Calculated properties

At the DFT (r2SCAN) level, NiPZr (No. 194) shows a width of the photon-energy interval showing hyperbolic behaviour of 0.00 eV, a CIELAB chroma C*$_{ab}$ of 3, a L* of 71, an a* (redness/greenness) of 0.00, a CIE 1976 colour parameter b* of 3 and a minimum ħω_p over polarizations of 3.93 eV. At the DFT (r2SCAN) level, Zr2CoCuSn2 (P3m1) shows a mass density of 8.06 g/cm3, a decomposition energy (negative if stable) of -16 meV atom⁻¹, an atomisation energy per atom of 4.88 eV atom⁻¹ and a N(E$_F$) of 0.10 per eV per atom. According to DFT (r2SCAN), AgHgMn$_2$ (No. 225) has a formation energy of 0.0 eV atom⁻¹. At the DFT (PBEsol) level, PtZn$_2$ (No. 123) shows a ρ(300 K) for 8 nm × 8 nm wire of 13.5 μΩ·cm. At the strained cells' stresses (r2SCAN+rVV10) level, LuNaSe$_2$ (No. 166) shows a longitudinal modulus M passed to AMSET of 89 GPa. According to r2SCAN+rVV10, WMoTe2 (P-6) has a formation energy of -0.1 eV atom⁻¹. At the DFT (r2SCAN) level, Ta3Sn (Pm-3n) shows a mass density of 14.82 g/cm3, a decomposition energy (negative if stable) of -80 meV atom⁻¹, an atomisation energy per atom of 6.87 eV atom⁻¹ and a N(E$_F$) of 1.21 per eV per atom. At the r2SCAN+rVV10 level, 2H-tungsten ditelluride (No. 194) shows an average volume per atom of 26 Å^3/atom.